First-principles data

Task: estimate the DFT (r2SCAN) result for pyrochlore Lu2Ge2O7 [Fd-3m].
Answer: volumetric mass density 8.53 g/cc, energy above the lowest-energy combination of other phases -41 meV per atom and cohesive energy 6.14 eV per atom

Task: estimate the optB86b-vdW result for trigonal Mg2Al2Se5 [P-3m1, no. 164].
Answer: volumetric mass density 3.92 g/cc and energy above the lowest-energy combination of other phases 22 meV per atom

Task: estimate the DFT (r2SCAN) result for cubic VRe [Pm-3m, no. 221].
Answer: volumetric mass density 14.28 g/cc, cohesive energy 6.55 eV per atom and electronic DOS g(EF) 0.43 per eV per atom

Task: estimate the DFT (r2SCAN) result for Th3P2N2 [R-3m].
Answer: volumetric mass density 8.61 g/cc, energy above the lowest-energy combination of other phases -83 meV per atom and cohesive energy 6.74 eV per atom

When LiAl (δ, cubic, Fd-3m) is measured, the density is 1.725 g/cm³.
Task: estimate the DFT (PBEsol) result for CsCl-type LiAl.
Answer: volumetric mass density 1.86 g/cc and electronic DOS g(EF) 0.24 per eV per atom

Task: estimate the r2SCAN+D4 result for trigonal Pt3P2S8 [P-3m1, no. 164].
Answer: volumetric mass density 4.81 g/cc and energy above the lowest-energy combination of other phases 45 meV per atom

Task: estimate the r2SCAN+rVV10 result for monoclinic KTlO [P2_1/m, no. 11].
Answer: volumetric mass density 6.02 g/cc and cohesive energy 3.15 eV per atom

Q: What does DFT (r2SCAN) give for La3YI2O12Cl2 [P2]?
A: The volumetric mass density is 5.32 g/cc, the energy above the lowest-energy combination of other phases is 26 meV per atom and the cohesive energy is 4.92 eV per atom.

As measured, Tl4V2O7 (phase not stated) has a density of 8.21 g/cm³ (292 K).
Q: What does DFT (r2SCAN) give for Tl4V2O7 [P-3m1]?
A: The volumetric mass density is 7.21 g/cc, the energy above the lowest-energy combination of other phases is -18 meV per atom and the cohesive energy is 4.76 eV per atom.

Task: estimate the r2SCAN+rVV10 result for tetragonal YCuSb2 [P4/nmm, no. 129].
Answer: volumetric mass density 7.30 g/cc, energy above the lowest-energy combination of other phases -6 meV per atom, cohesive energy 4.23 eV per atom and electronic DOS g(EF) 0.30 per eV per atom

Q: What does r2SCAN+rVV10 give for cubic Y3CuCl3 [Pm-3m, no. 221]?
A: The volumetric mass density is 4.24 g/cc, the energy above the lowest-energy combination of other phases is 63 meV per atom, the cohesive energy is 4.62 eV per atom and the electronic DOS g(EF) is 0.79 per eV per atom.

Q: What does r2SCAN+D4 give for hexagonal YHSe [P-6m2, no. 187]?
A: The volumetric mass density is 5.66 g/cc.

Q: What does DFT (r2SCAN) give for monoclinic CsSb4F13 [C2, no. 5]?
A: The volumetric mass density is 4.56 g/cc and the cohesive energy is 3.83 eV per atom.

Q: What does r2SCAN+rVV10 give for Al(N3)Cl2 [C2/m]?
A: The volumetric mass density is 2.22 g/cc, the energy above the lowest-energy combination of other phases is 306 meV per atom and the cohesive energy is 4.18 eV per atom.

Q: What does DFT (r2SCAN) give for tetragonal Ag2SiP2 [I-42d, no. 122]?
A: The volumetric mass density is 5.53 g/cc, the energy above the lowest-energy combination of other phases is -15 meV per atom and the cohesive energy is 3.55 eV per atom.

Task: estimate the DFT (r2SCAN) result for Li2ZnO2 [P-3m1].
Answer: volumetric mass density 4.30 g/cc, energy above the lowest-energy combination of other phases 58 meV per atom and cohesive energy 3.87 eV per atom

Task: estimate the r2SCAN+rVV10 result for triclinic ordered K0.5Na0.5BeF3 [P1, no. 1].
Answer: volumetric mass density 2.47 g/cc and cohesive energy 4.86 eV per atom

Task: estimate the DFT (r2SCAN) result for rhombohedral CsCu4As2 [R-3m, no. 166].
Answer: volumetric mass density 6.54 g/cc, energy above the lowest-energy combination of other phases 20 meV per atom, cohesive energy 3.35 eV per atom and electronic DOS g(EF) 0.28 per eV per atom

Task: estimate the DFT (r2SCAN) result for cubic Na2Au6In5 [Pm-3, no. 200].
Answer: volumetric mass density 11.00 g/cc, energy above the lowest-energy combination of other phases 2 meV per atom, cohesive energy 3.01 eV per atom and electronic DOS g(EF) 0.26 per eV per atom

Task: estimate the r2SCAN+rVV10 result for ZrBrCl [R3m].
Answer: volumetric mass density 4.95 g/cc, energy above the lowest-energy combination of other phases 10 meV per atom and cohesive energy 4.69 eV per atom

Q: What does r2SCAN+rVV10 give for orthorhombic Mg2Cu [Fddd, no. 70]?
A: The volumetric mass density is 3.53 g/cc, the energy above the lowest-energy combination of other phases is -24 meV per atom, the cohesive energy is 2.67 eV per atom and the electronic DOS g(EF) is 0.28 per eV per atom.

Task: estimate the r2SCAN+rVV10 result for Ba2C6As [R-3m].
Answer: volumetric mass density 4.58 g/cc, energy above the lowest-energy combination of other phases -5 meV per atom, cohesive energy 6.42 eV per atom and electronic DOS g(EF) 0.18 per eV per atom

Q: What does r2SCAN+rVV10 give for rhombohedral TlTa2S4 [R-3m, no. 166]?
A: The volumetric mass density is 7.92 g/cc, the energy above the lowest-energy combination of other phases is 55 meV per atom, the cohesive energy is 5.57 eV per atom and the electronic DOS g(EF) is 0.51 per eV per atom.

Q: What does r2SCAN+rVV10 give for monoclinic Hg2WO4 [C2/c, no. 15]?
A: The volumetric mass density is 9.62 g/cc, the energy above the lowest-energy combination of other phases is 10 meV per atom and the cohesive energy is 4.55 eV per atom.